Simulation summary

formula & space group & method & result \\
\hline
HfPd$_{6}$Zr$_{5}$ & C2/m, #12 & DFT-r2SCAN & states at Fermi level with spin-orbit coupling 0.69 per eV per atom \\
HfSSb & C2/m, #12 & DFT-r2SCAN & states at Fermi level with spin-orbit coupling 0.30 per eV per atom \\
Mg2NiIr & Fm-3m & DFT-r2SCAN & states at Fermi level with spin-orbit coupling 0.41 per eV per atom; cohesive energy with spin-orbit coupling 3.83 eV/atom \\
CaHfIr2 & P4/mmm & DFT-r2SCAN & states at Fermi level with spin-orbit coupling 0.30 per eV per atom; cohesive energy with spin-orbit coupling 5.98 eV/atom \\
Bi$_{2}$Pd$_{8}$Sb & C2/m, #12 & DFT-r2SCAN & states at Fermi level with spin-orbit coupling 0.43 per eV per atom \\
GeTe$_{3}$Yb & P$\bar{3}$1m, #162 & r2SCAN+rVV10 & states at Fermi level with spin-orbit coupling 0.99 per eV per atom \\
Al$_{2}$Au$_{4}$CuSc & R$\bar{3}$m, #166 & DFT-r2SCAN & states at Fermi level with spin-orbit coupling 0.37 per eV per atom \\
Ba$_{2}$GaPtRh & P4/nmm, #129 & DFT-r2SCAN & states at Fermi level with spin-orbit coupling 0.49 per eV per atom \\